First-principles data

formula, symmetry, theory, remark, result, measured
cubic TiPdGe, "F4̄3m, no. 216", HSE, -, calculated smallest direct gap 2.04 eV, -
orthorhombic LiIO₂F₂, "Cmcm, no. 63", "a learned potential, harmonic, on a structure that the potential relaxed and DFT didn't", -, "MLIP-predicted lowest ω_opt(Γ) (< 0 if imaginary) -94 cm^-1; highest zone-centre mode wavenumber from an ML force field neglecting LO/TO splitting 886 cm^-1; minimum phonon frequency over cell-doubling q-points with a machine-learned interatomic potential (negative values denote imaginary frequencies) -102 cm^-1; wavenumber of the largest imaginary mode from a machine-learned force field (written as negative, 0 if absent) -102 cm^-1; upper limit of the phonon spectrum predicted by an ML potential 933 cm^-1", -
rhombohedral Ba₂ThTiO₆, "R3̄, no. 148", r²SCAN, without LO-TO splitting, highest-frequency Γ mode without LO–TO splitting 759 cm^-1, -
orthorhombic lithium permanganate (LiMnO₄), "Cmcm, no. 63", r²SCAN, -, heat of formation -1.50 eV/atom, -
AlB2-type molybdenum diboride, -, time-dependent LDA, -, energy of the dominant peak in the electron energy-loss spectrum from time-dependent DFT 26.3 eV, -
ThNiAsPo2, Cmcm, r2SCAN+rVV10, -, mean atomic volume 25.7 Å3/atom, -
rhombohedral Ca₆HgSI₆Cl₆, "R3̄, no. 148", r²SCAN, -, ρ_calc 3.69 g/cm^3; energy above the convex hull of competing phases 61 meV atom⁻¹; atomization energy per atom 3.60 eV/atom, -
Tl4SrHgS4, R-3m, r2SCAN+rVV10, -, mean atomic volume 27.4 Å3/atom, -
rhombohedral K₂BrCl, "R3̄m, no. 166", r2SCAN+rVV10, -, heat of formation -2.13 eV/atom, -
tetragonal LiLaBiAs, "P4/nmm, no. 129", GGA-PBEsol, -, net spin moment 0.00 Bohr magnetons per atom, -
CrB-type niobium monoboride, "Cmcm, no. 63", isotropic Eliashberg theory in PBEsol, -, isotropic Eliashberg Tc 0.0 K, "superconducting temperature 8.25 K (B_f, low-temperature modification)"
Sc3ReC4, Immm, GGA-PBE, -, heat of formation -0.43 eV/atom, -